Simulation summary

CHGNet 0.3.0 (machine-learned potential) predicts that Sr6AsN (C2/m) (uniaxial strain ε = -1% along [100]) has a volume of 40.5 Å³/atom.
r²SCAN gives Ni6BiSb (Cmmm) a density of 10.86 g/cm³, a mean distance to the nearest neighbour of 2.609 Å, a lattice constant a of 5.326 Å, a lattice constant b of 7.303 Å, a lattice constant c of 5.369 Å and a mean distance from Sb to its 12 nearest neighbours of 2.627 Å.